{"formula": "In5GaAs4Sb2", "sg": "Pmm2, #25", "case": "Sn_{In} (site 1 of 5), 1 out of 10", "xc": "r²SCAN", "lattice parameter a [Å]": 4.409, "b [Å]": 4.402, "unit-cell parameter c [Å]": 18.54, "average distance from the impurity site to the 4 nearest atoms [Å]": 2.691, "volume change per atom [%]": 1.181}
{"formula": "KPrTe2", "sg": "R-3m", "xc": "HSEsol", "maximum atom-resolved spin moment [μB]": 2.057}
{"formula": "Fe2PdB2", "sg": "P4/mbm", "xc": "r²SCAN", "total magnetic moment per atom [μB/atom]": 1.01}
{"formula": "MgPt2Ga", "sg": "P4/mmm, #123", "xc": "r²SCAN", "lattice parameter a [Å]": 4.062, "unit-cell parameter c [Å]": 3.619}
{"formula": "Ba2Cu2SSe2", "sg": "C2/m, #12", "case": "Ni_{Cu}, 1 out of 8", "xc": "r²SCAN", "lattice parameter a [Å]": 12.28, "b [Å]": 4.186, "unit-cell parameter c [Å]": 7.775, "average distance from the impurity site to the 6 nearest atoms [Å]": 2.550, "volume change per atom [%]": -0.198}
{"formula": "CaZn2Al2", "sg": "I4/mmm, #139", "case": "(100) facet, 8.2 Å thin film", "xc": "MS-PBEl", "remark": "doubtful", "density of states N(E) averaged over approximately E_F ± 0.2 eV [states/eV per atom]": 0.430}
{"formula": "vanadium trichloride", "sg": "C2/m, #12", "case": "two-dimensional structure, 1L nanosheet", "xc": "rVV10", "density of states N(E) averaged over approximately E_F ± 0.2 eV [states/eV per atom]": 0.862, "spin polarisation near the Fermi level [%]": 100, "maximum atom-resolved spin moment [μB]": 1.778}
{"formula": "khatyrkite (Al2Cu)", "xc": "vdW-DF2", "density of states N(E) averaged over approximately E_F ± 0.4 eV [states/eV per atom]": 0.334}